When Tc on Si's site in β-Si3N4 (space group P63/m) (charge -1, atom: N with 2 Si at 1.68 to 1.69 Å and 1 Tc at 1.88 Å, 1.9 Å from the defect) is calculated with HSE06 ΔSCF on r²SCAN geometries (remark: such values missed their lab check), the core-level N 1s binding-energy shift (relative to the same site in the perfect crystal) is -1.09 eV and the core-level N 1s binding-energy shift (relative to the mean over N's sites in the perfect crystal) is -1.39 eV.
When an N atom (in C10H23MoN3; bonded to 2 C and Mo) of the adsorbed product of the step O-Mo(NtBu)2(NMe2)* + O → O-Mo(NtBu)2(NMeCH2)* + OH (earlier: Mo(NtBu)2(NMe2)2 binds at O-H and loses NMe2 as HNMe2) on α-cristobalite SiO2(101) slab with single (Q3) silanols at a coverage of 4.9 nm⁻² (adsorbed at an areal density of 0.61/nm²) is calculated with r²SCAN ΔSCF on r²SCAN+rVV10 geometries (remark: not checked against measurements; the product may have lower forms), the core-level N 1s binding-energy shift (relative to N bonded to 2 C and Mo in gaseous Mo(NtBu)2(NMe2)2) is 1.93 eV, the initial-state part of the N 1s shift (relative to N bonded to 2 C and Mo in gaseous Mo(NtBu)2(NMe2)2) is 2.82 eV and the final-state (screening) part of the N 1s shift (relative to N bonded to 2 C and Mo in gaseous Mo(NtBu)2(NMe2)2) is -0.89 eV.
We ran PBEsol ΔSCF on r²SCAN+rVV10 geometries on an N atom (in C6H17HfN2O; bonded to 2 C and Hf, and to Hf of the surface) of the adsorbed product of the step O-Hf(NEtMe)3* + H2O → O-Hf(NEtMe)2(OH)* + HNEtMe (earlier: Hf(NEtMe)4 binds at O-H and loses NEtMe as HNEtMe) on OH-terminated m-HfO2(-111) (terminal OH: 2.3 nm⁻², bridging OH: 2.3 nm⁻²) (adsorbed at an areal density of 0.76/nm²) (remark: not checked against measurements; the product may have lower forms) and found that its core-level N 1s binding-energy shift (relative to N bonded to 2 C and Hf in gaseous Hf(NEtMe)4) is 0.23 eV.